Within r²SCAN molecular dynamics, one impact of a neutral 25 eV Ar atom on hydroxylated m-HfO2 (-111) bearing 2.3 on-top and 2.3 bridge-bonded OH/nm², after replacement of OH by F at 4.6/nm² (normal incidence, impact parameter 1.81 Å to O (0.2 Å below the top) and 0.91 Å to another O (1.0 Å below the top), slab at 0 K) (remark: one trajectory, not a mean) is found to have a greatest depth of the Ar (below the host's highest atom, negative above it) of 0.03 Å, a closest approach of the projectile to any F atom of 2.06 Å, a closest approach of the projectile to any Hf atom of 1.79 Å, a closest approach of the projectile to any O atom of 1.76 Å, a greatest recoil energy of any of the slab's O atoms of 5.79 eV and a greatest recoil energy of any of the slab's Hf atoms of 3.23 eV.